Computed values

r²SCAN predicts that the neutral technetium self-interstitial in rubidium technetium fluoride (Rb2TcF6) [P-3m1] (supercell size: 27 atoms, reference: pure elements) (remark: doubtful: the cell isn't fully relaxed) has a formation energy of 1.36 eV. r²SCAN+D3(BJ) gives a 2D slab of InSeF [C2/m] (1 layer thick) an electron affinity of 4.09 eV. PET-OMAD-S (machine-learned potential) gives La3Ag2Zn intermetallic [P4/mmm] (remark: doubtful: it relaxed to a cell whose proportions differ from the given one's by over 8%) a volume of 25.9 Å³ per atom. HSE03 predicts that TlAsTe2(11-20) surface [R3m] (6.2-Å-thick slab) has an ionization energy of 4.97 eV. TASK gives ScPtIn2 intermetallic [C2/m] a density of states within about 0.4 eV of the Fermi level of 0.461 states/eV per atom. GGA-PBEsol predicts that a neutral Al vacancy in Sc2AlSi2 [Immm] (40-atom cell) has a density of states within about 0.4 eV of the Fermi level of 0.518 states/eV per atom. r²SCAN0 gives a neutral zirconium vacancy defect in hafnium zirconium tin selenide (Hf2Zr2SnSe10) [P-3m1] (periodic cell with 45 atoms) (remark: doubtful: the moment doesn't fit the electron count, so bands are partly filled on this k-mesh) a theoretical gap between filled and empty levels of 0.000 eV, a net spin moment of the cell of 1.5 μB and a largest spin moment on one atom of 0.189 μB. SG4 predicts that F substituting for O (3-fold site) in SrCu2O3 [Cmmm] (8.33% F) has a density of states within about 0.4 eV of the Fermi level of 0.309 states/eV per atom. GGA-PBEsol gives Mn5Co3 intermetallic [Cmmm] (remark: doubtful) a lattice constant a of 6.876 Å, a lattice constant b of 6.932 Å and a lattice constant c of 3.447 Å. HISS gives the (100) surface of V5Ru2 intermetallic [C2/m] (9.3-Å-thick slab) a theoretical band gap of 0.00 eV. HISS predicts that MoPd3 intermetallic [R-3m] has a density of states within about 0.2 eV of the Fermi level of 0.673 states/eV per atom and a mean Fermi velocity of 5.998 10⁵ m/s. GGA-PBEsol predicts that Ag substituting for Ni (site 2 of 3) in Co2Pt2Ni3 [R3m] (16.7% Ag) has a density of states within about 0.4 eV of the Fermi level of 1.151 states/eV per atom, a spin polarisation near the Fermi level of -62.39 %, a net spin moment of the cell of 11.54 μB and a largest spin moment on one atom of 1.878 μB.